Rb2Te5 (C2/m), neutral Rb vacancy, 28-atom cell, Rb-rich / hybrid DFT (HSE06) (remark: doubtful: it includes the strain energy of another functional's geometry) / formation energy 2.9 eV
ZrWTi3C5 (R3m), neutral V_C center (site 1 of 5), 40-atom cell, μ_i = μ_i(pure element) / DFT (r2SCAN) / formation energy 1.1 eV
Ta2CN (P-6m2), neutral N_i center, 32-atom cell, μ_i = μ_i(pure element) / hybrid DFT (HSE06) (remark: doubtful: it includes the strain energy of another functional's geometry) / formation energy -0.9 eV
Y3Si4 (Cmcm), neutral Ne_i center, Si-rich case, periodic cell with 28 atoms / PET-MAD-S 1.6 (machine-learned potential) / formation energy 3.1 eV
In5Ga2P4As3 (Cm), neutral In vacancy (site 2 of 5), 42-atom cell, from the pure elements / SevenNet-l3i5 (machine-learned potential) / formation energy 2.2 eV
ordered Hf0.5Ti0.5Cr2 (F-43m), neutral Cr_Hf center, 24-atom cell, μ_i = μ_i(pure element) / DFT (LDA) (remark: doubtful: it includes the strain energy of another functional's geometry) / formation energy 1.9 eV
ScNbGe (I4/mmm), neutral Ge_Sc center, 30-atom cell, μ_i = μ_i(pure element) / PET-MAD-S 1.6 (machine-learned potential) / formation energy 2.5 eV
Sr2MgAg3Al4 (P-4m2), neutral Ag interstitial, 30-atom cell, from the pure elements / DFT (r2SCAN) (remark: doubtful: it includes the strain energy of another functional's geometry) / formation energy 1.2 eV
In2NP (P3m1), neutral H_i center, 32-atom cell, μ_i = μ_i(pure element) / DFT (LDA) (remark: doubtful: it includes the strain energy of another functional's geometry) / formation energy -0.5 eV
AuSnSb (P3m1), neutral Sb_i center, 27-atom cell, μ_i = μ_i(pure element) / AM05 (remark: doubtful: it includes the strain energy of another functional's geometry) / formation energy 0.3 eV
Pb3CdSn2S6 (P-1), neutral Cd_Sn center, 36-atom cell, μ_i = μ_i(pure element) / DFT-PBEsol / formation energy 0.0 eV
Mn4Co5Ni (P4/mmm), neutral Ni_Mn center (14-fold site), 40-atom cell, μ_i = μ_i(pure element) / r²SCAN+rVV10 (remark: doubtful: it includes the strain energy of another functional's geometry) / formation energy 0.6 eV
TiW3N4 (Imm2), neutral V_W center (site 1 of 2), 32-atom cell, μ_i = μ_i(pure element) / r²SCAN+SOC (remark: doubtful: it includes the strain energy of another functional's geometry) / formation energy -1.0 eV
Cd3STe2 (Imm2), neutral V_Te center, 30-atom cell, μ_i = μ_i(pure element) / DFT (r2SCAN) / formation energy 2.7 eV
Ca3AuSn3Ge2 (P31m), neutral V_Sn center, 27-atom cell, μ_i = μ_i(pure element) / N12 (remark: doubtful: it includes the strain energy of another functional's geometry) / formation energy 1.1 eV
W2Ir3Zn (P4/mmm), neutral N_i center, 24-atom cell, μ_i = μ_i(pure element) / optPBE-vdW (remark: doubtful: it includes the strain energy of another functional's geometry) / formation energy 1.3 eV